{"compound": "CsLiSnBr4Cl2", "space_group": "C2", "system": "-2% biaxial strain in the (001) plane", "method": "hybrid DFT (HSE06)", "atomic volume [A^3/atom]": 35.7}
{"compound": "ZrTi₄VN₆", "space_group": "P3m1, No. 156", "method": "PET-OMAD-S (machine-learned potential)", "atomic volume [A^3/atom]": 9.5}
{"compound": "InBSb2", "space_group": "P-4m2", "system": "+2% uniaxial strain along [100], other dimensions held", "method": "DFT (r2SCAN)", "min. optical phonon freq. at Γ (imag. as negative) [cm⁻¹]": 29.90}
{"compound": "K₃Ca₂F₇", "space_group": "I4/mmm, No. 139", "method": "rVV10", "remark": "doubtful", "directionally averaged hole effective mass (harmonic mean) [m0]": 5.469}
{"compound": "Zr₄GaO₂S", "space_group": "P6̄m2, No. 187", "system": "lattice fixed to that of Zr₄GaN₂S", "method": "hybrid DFT (HSE06)", "computed band gap Eg [eV]": 0.00}
{"compound": "GaAl₅P₅Sb", "space_group": "P3m1, No. 156", "method": "DFT (LDA)", "computed band gap Eg [eV]": 0.00}
{"compound": "Ag₂Ga₂SeSTe₂", "space_group": "C2, No. 5", "method": "evGW0@r2SCAN", "computed minimum direct band gap [eV]": 1.454}
{"compound": "normal spinel magnesium aluminium oxide", "method": "PET-MAD-S 1.6 (machine-learned potential)", "direction-averaged lattice contribution to the thermal conductivity at room temperature [W/(m·K)]": 33.25, "isotopically pure lattice thermal conductivity κ_pure at room temperature, averaged over x, y and z [W/(m·K)]": 33.72, "experiment": "thermal conductivity 0.15 W/(cm K) (spinel, single crystal, 298 K)"}